{"compound": "Cs2YZn3F12", "space_group": "R-3m", "method": "r2SCAN", "ε′(633 nm)": 1.5, "ε″(633 nm)": 0.45}